O vacancy capturing one H in amorphous In-Mg-O (In:Mg = 5:1), average over sites by HSE (remark: a learned potential made the glass; not checked against measurements) => reaction energy per H for filling the vacancy from H2 gas (negative = favorable), charge state 0 when empty and +1 when filled, Fermi level at the CBM -0.61 eV, reaction energy per H for filling the vacancy from H2 gas (negative = favorable), charge state +2 when empty and +1 when filled, Fermi level at the CBM 0.02 eV
an O vacancy holding two H in amorphous In-Ga oxide (In:Ga = 1:2), mean over sites by r²SCAN (remark: a learned potential made the glass; not checked against measurements) => reaction energy per H for filling the vacancy from H2 gas (negative = favorable), charge state +2 when empty and 0 when filled, Fermi level at the CBM 0.27 eV